r2SCAN+SOC run on BaSr₂Y in P4/mmm finished: calculated band gap = 0.00 eV
HSE06 hybrid DFT run on Ni₂VSi₃ in P4̄m2 finished: volume = 13.1 Å³ per atom